First-principles data

1. Ge on B's site in free-standing monolayer h-BN: r2SCAN+rVV10 with spin–orbit coupling (remark: such values missed their lab check) (+/0) level relative to the valence band maximum 0.27 eV, charge-state transition energy E(+1/0) on the absolute vacuum scale -5.77 eV, (0/−) level relative to the valence band maximum 2.76 eV, charge-state transition energy E(0/-1) on the absolute vacuum scale -3.28 eV
2. corundum (alumina), complex formed by nitrogen substituting for oxygen and nitrogen substituting for oxygen, charge +1, spin 1/2, about C1 symmetry, nucleus: N with 1 N at 1.42 Å and 3 Al at 1.86 to 2.01 Å, part of the defect, 1.42 Å from the atom with the most spin: HSE06 ¹⁴N HFC principal value Aii (lowest in magnitude) -9.62 MHz, intermediate-magnitude principal value of the ¹⁴N hyperfine tensor -10.2 MHz, largest-magnitude principal value of the ¹⁴N hyperfine tensor 32.8 MHz, core-polarization contribution to the ¹⁴N isotropic hyperfine coupling constant -13.1 MHz
3. SiOCH model surface of methylated a-SiO2 (2.8 Si-CH3/nm², 1.4 OH/nm²), reaction OH* + OctPO3H2 → C8H18O3P* + H2O (OctPO3H2 = octylphosphonic acid), 2.90 nm² cell: ωB97M-V//r2SCAN+rVV10 (remark: not checked against measurements; one patch of a glass that a learned potential made; the slab may have a lower form) reaction energy to the adsorbed products, relative to the separated reactants -1.08 eV, E(separated products) − E(separated reactants) -0.59 eV, desorption energy E_des of the gas-phase product 0.49 eV
4. O vacancy with added 2 H near the interface of orthorhombic Hf0.5Zr0.5O2(100) on amorphous SiO2, 0.7 Å into the orthorhombic Hf0.5Zr0.5O2 from interface 1: HSE06 (remark: one site in one model; this method missed its lab check) isotropic 91Zr hyperfine parameter at the most spin-polarized atom in charge state +1 102.0 MHz
5. low-density a-InGaZnO4 (ρ = 4.75 g/cm³), In atom (with a share of the trapped electrons; neighbours O at 2.07, 2.30 and 2.31 Å; nearest metal In at 2.80 Å; 1.41 Å from the defect) at an O vacancy holding one H (charge -1; as H on metal; the missing O was bonded to 2 In and 1 Zn; nearest metals In at 1.4 Å, In at 2.4 Å, Zn at 2.6 Å, Ga at 3.1 Å and In at 3.7 Å): HSE06 ΔSCF on r2SCAN geometries (remark: not checked against measurements; a learned potential made the glass; metals trap two of the electrons, and in HSE06 such forms are almost never as stable as charge +1; without the cell's charged background, about 0.2 eV higher per unit of positive charge) In 3d XPS binding energy shift vs. the mean over In atoms in the defect-free film -0.51 eV
6. zinc selenide (ZnSe), sodium substituting for zinc: HSE06 (remark: may be too deep; the host's gap may be too narrow; not checked against measurements) (0/−) level relative to the valence band maximum 0.31 eV, (0/−) level's depth below the conduction band minimum 2.11 eV [experimental value: ZnSe (F-43m): defect level above the valence band = 102 meV (for Na, acceptor, 1s ground state binding energy, two-hole transition luminescence), defect level above the valence band = 126 meV (for Na, acceptor)]
7. gaseous TiCpCl2, name: dichloro(cyclopentadienyl)titanium: binary-encounter-Bethe (BEB) theory on Hartree-Fock orbitals with an ωB97M-V threshold (remark: not checked against measurements; Hartree-Fock's electronic state may differ from DFT's) electron-impact total ionization cross section (TICS) at 10 eV 0.453 Å², electron-impact total ionization cross section (TICS) at 12 eV 1.09 Å², electron-impact total ionization cross section (TICS) at 15 eV 3.27 Å², electron-impact total ionization cross section (TICS) at 20 eV 7.57 Å², electron-impact total ionization cross section (TICS) at 30 eV 13.6 Å², electron-impact total ionization cross section (TICS) at 50 eV 18.6 Å²
8. polar orthorhombic (Pca21) HfO2 with Y on 6.25% of the cation sites and F on 3.12% of the anion sites, stress-free, one quasi-random Hf30Y2O62F2 cell, uniform polarization reversal with oxygen crossing the cation planes, through Pbcm: LDA (remark: the same calculation in r2SCAN+rVV10 missed its lab check; real films switch at far lower fields) intrinsic Ec from the steepest slope of the path (forward) 20.4 MV/cm, intrinsic switching field from the maximum slope of the energy path, backward 20.9 MV/cm
9. TiCl4 adsorbed on Mo(110), with half a layer of O in threefold hollows (2×1), coverage 0.89 per nm², intact: r2SCAN+rVV10 (remark: partly dissociated, with a bond stretched by over 18%; at best metastable, as a reacted form is lower in r2SCAN+rVV10) shortest bond from adsorbate Cl to surface Mo 2.60 Å, shortest bond from adsorbate Ti to surface O 2.02 Å, largest-magnitude change in Ti-Cl bond length on adsorption (signed) 0.521 Å
10. CH3CH2CH2CH3 adsorbed on the Si-terminated CoSi2(111) surface: optB88-vdW//rev-vdW-DF2 (remark: the same calculation in rev-vdW-DF2 missed its lab check) adsorbate binding energy (negative = attractive) -0.46 eV, formation energy with CH4(g) and H2(g) as reference states 1.50 eV
11. aqueous cleavage of the Al-N bond of [Al(OH)3-NH2]⁻ (a cluster model of AlN in an alkali) by H2O2 (keeping its O-O bond), 3 further explicit waters, etchant at 1 mol/L, a path on which the metal first binds the new group: LC-ωPBE-D3(BJ)/SMD//B3LYP-D4 (remark: this method missed its lab check; includes the metal's uptake of water; the metal may hold too few waters) complexation free energy at 25 °C (reactant complex minus separated reactants) -56.1 kJ mol⁻¹, ΔG_TS1 relative to the sum of the isolated reactants (Al–O bond making, T = 25 °C) -13.3 kJ mol⁻¹, Gibbs free energy of the intermediate (bond intact, new non-water ligand on the metal) relative to the separated reactants at 25 °C -57.4 kJ mol⁻¹, Gibbs energy at 25 °C of the second transition state, where the aluminum–nitrogen bond breaks, referenced to infinitely separated reactants -40.3 kJ mol⁻¹, ΔG of the product complex vs. separated reactants (25 °C) -62.0 kJ mol⁻¹
12. the reaction AlH(CH3)2Cl* → AlH(CH3)2* + Cl* on Al/Sc-terminated Al3Sc(111): harmonic transition-state theory on r2SCAN+rVV10//rev-vdW-DF2 (remark: the same calculation in rev-vdW-DF2 missed its lab check on barriers; no saddle, as the path falls straight to the products) log10 of the forward rate constant in s⁻¹ at 200 °C 10.6, log10 of the forward rate constant in s⁻¹ at 300 °C 10.8, log10 of the forward rate constant in s⁻¹ at 400 °C 10.9, base-10 logarithm of the per-site reverse rate constant in s⁻¹ at 300 °C and unit coverages 9.4
13. a-InGaO (In:Ga = 1:1), O atom (bonded to 2 In and 1 Ga at 1.85 to 2.12 Å), defect-free, quenched sample 1: HSE06 on r2SCAN geometries (remark: such values missed their lab check; a learned potential made the glass) ¹⁷O QCC (C_Q) 6.37 MHz
14. IrO adsorbed on Ir(111) precovered with 7.8 O per nm², 1.03 nm² cell: r2SCAN+rVV10//rev-vdW-DF2 (remark: the same calculation in rev-vdW-DF2 missed its lab check on clean surfaces) formation energy (reference species: Ir(s), H2O(g), H2(g)) 2.59 eV, change in adsorbate binding energy from the clean surface (positive = weakened, negative = strengthened) 1.24 eV
15. amorphous SiCN:H with a hydrogen content of 21 at.% (simulation cell Si46N32C26H28), reaction Si-N + HF → Si-F + H-N of one molecule with one Si-N bond, at one 1.81 Å bond picked for a low transition state, with the attacked Si bonded to 2 N and 2 C, and the leaving N to 3 Si at angles of 95° and 130° to the bond: PBE0-D3(BJ) on r2SCAN+rVV10 geometries (remark: the same calculation in r2SCAN+rVV10 missed its lab check on reaction energies; the glass is a bond-switching model; this glass's gap and easiest reactions may be those of defects) ΔEr with respect to the isolated gas molecule and the empty glass host (exothermic if < 0) -1.18 eV
16. free-standing (101) slab of polar orthorhombic (Pca21) ZrO2 with 8 cation layers, polar axis c, at -1.5% biaxial strain, bare, faces named by its polarization as cut: r2SCAN+rVV10 (remark: not checked against measurements) in-plane stress along the 4.99 Å cell edge in the bulk crystal at the same strain (tensile positive) -6.26 GPa, in-plane normal stress of the equally strained bulk transverse to the 4.99 Å lattice vector (positive in tension) -5.62 GPa, magnitude of the in-plane shear stress along the 4.99 Å cell edge in the bulk crystal at the same strain 0.06 GPa
17. gaseous RhMe(CO)3⁻, doublet, anion of: tricarbonyl(methyl)rhodium: ωB97X-D3(BJ) center-to-ligand d_min(Rh–C) 1.882 Å, largest Rh–C separation between centre and ligand 2.156 Å, narrowest C–Rh–C angle 85 deg, θ_max(C–Rh–C) 171 deg
18. fcc Rh(100) roughened by a half-monolayer strip of its own atoms between two straight steps, steps about 13.4 Å apart, 72 Å² surface cell: LAK + Boltzmann transport (remark: the same calculation in r2SCAN missed its lab check) fraction of drift momentum lost in surface scattering, 1 - p (0 if specular) 0.647, resistivity increase due to surface scattering times film thickness, per surface, for thick films, averaged over the direction of current flow 4.27 μΩ cm nm, thick-film resistivity increase times thickness per surface for current along [011], parallel to the steps 3.56 μΩ cm nm, per-surface coefficient of the 1/thickness term in thick-film resistivity along [01-1], across the steps 5.00 μΩ cm nm
19. bare (101)-oriented anatase TiO2 surface, etch step PF3(g) → F (on 1 Ti) + PF2 (on 1 O and 1 Ti) (PF3 breaking its P-F bond), 1.16 nm² cell: HSE06-D3(BJ)//r2SCAN+rVV10 calculated thin-slab energy gap before the reaction step, taking surface states into account 4.04 eV, slab valence band maximum (VBM) including surface states, relative to vacuum, before reaction -8.58 eV, slab conduction band minimum (CBM) including surface states, relative to vacuum, before reaction -4.54 eV, calculated thin-slab bandgap (transition state, surface states included) 3.15 eV, calculated Eg of the thin slab with adsorbed products, surface states included 3.47 eV
20. wurtzite AlN alloyed with Mg and Hf at 8.33% and 8.33% of the cation sites, respectively, (0001) film at -2% biaxial strain, one quasi-random Al40Mg4Hf4N48 cell: r2SCAN (remark: not checked against measurements) piezoelectrically stiffened longitudinal sound velocity along the c axis 9.57 km s⁻¹
21. a-InGaZnO (In:Ga:Zn = 1:1:2) with one O atom replaced by F, at an O site originally bonded to Ga at 1.82 Å, Zn at 1.96 Å, Zn at 1.97 Å: HSE06 (remark: a learned potential made the glass; not checked against measurements; one site in one model) reaction energy Er for occupying the vacant O site from ½F2 (charge state going from 0 to +1, electron chemical potential at the CBM, negative if downhill) -4.39 eV, reaction energy Er for occupying the vacant O site from ½F2 (charge state going from +2 to +1, electron chemical potential at the CBM, negative if downhill) -4.65 eV
22. cubic diamond (carbon), complex formed by substitutional magnesium and a carbon interstitial, charge -2, atom: Mg with 11 C at 1.89 to 2.59 Å, part of the defect: PBEsol ΔSCF on r2SCAN geometries (remark: such values missed their lab check, which had only other elements; the frozen core may make Mg's shifts 10 to 20% too large) Mg 2p core-level binding energy shift relative to substitutional Mg on the C site in charge state -2 2.05 eV
23. otherwise hydrogen-terminated 4H-SiC(0001) surface, reaction CH3* + H* → CH4(g) (recombinative desorption) at two neighbouring top atoms (Si-CH3 and Si-H), 0.98 nm² cell: r2SCAN+rVV10 (remark: charges from the smooth valence density) q_Bader(reacting H) at the TS 0.13 e, q_Bader(reacting C) at the TS -0.52 e
24. CCN adsorption on Si-terminated MnP-type RhSi(011), axes ordered b < a < c: rev-vdW-DF2 shortest C–Si bond length between adsorbate and surface 1.85 Å, shortest C–Rh bond length between adsorbate and surface 2.18 Å, shortest N–Si bond length between adsorbate and surface 1.87 Å, C–C bond length in the adsorbate 1.34 Å, carbon–nitrogen bond length in the adsorbate 1.23 Å